DFT results

Formula	Space group	Theory	Electrical resistivity at 300 K [μΩ-cm]
ZrAs2	P4/nmm	DFT-PBEsol	21.3